interface between gallium and cadmium telluride (001) by DFT-r2SCAN -> γ<sub>int</sub> 0.40 J/m2
Fm-3m potassium selenide (111) with a Fm-3m cobalt disilicide (110) overlayer by r2SCAN+rVV10 (remark: this method failed a lab check: work of separation) -> work of interfacial separation 0.36 J/m2
I-42d silver indium sulfide (101)/I-42d magnesium silicon arsenide (101) interface, fit 2 by DFT-HSE06 (remark: this method missed its lab check) -> valence band lineup (AgInS<sub>2</sub> measured from MgSiAs<sub>2</sub>) 0.06 eV, conduction band lineup (AgInS<sub>2</sub> measured from MgSiAs<sub>2</sub>) -0.23 eV
I-42d zinc germanium arsenide (100) with an I4<sub>1</sub>/amd titanium dioxide (112) overlayer by r2SCAN+rVV10 -> work of interfacial separation 0.61 J/m2, d<sub>min</sub> (film–substrate) 1.81 Å, interface dipole 0.88 eV
Mg0.125Zn0.875O/ZnO on GaN(0001) by HSE06 + SOC (remark: this method failed a lab check: barrier for holes) -> valence band lineup (Mg<sub>0.125</sub>Zn<sub>0.875</sub>O measured from ZnO) -0.106 eV
Cmcm zirconium monosilicide (001) contact to Cmce iron disilicide (010) by r2SCAN+rVV10 with HSE06 band edges (remark: this method failed a lab check: a barrier's change between two metals on one substrate) -> n-type Schottky barrier height 1.23 eV, p-type Schottky barrier height 0.39 eV
interfacial S occupying the Si site in the C54-TiSi<sub>2</sub>(311)/Si(111) contact, 1.3×10¹⁴ cm⁻² by DFT-HSE06 (remark: a lone dopant may differ; an idealized interface; the same calculation in r2SCAN failed its lab check) -> change in electron barrier height upon doping -0.03 eV
Fm-3m rubidium selenide (110)/R3m barium titanate (11-20) interface by r2SCAN+rVV10 with HSE06 band edges -> valence band lineup (Rb<sub>2</sub>Se measured from BaTiO<sub>3</sub>) 1.86 eV, conduction band lineup (Rb<sub>2</sub>Se measured from BaTiO<sub>3</sub>) 0.83 eV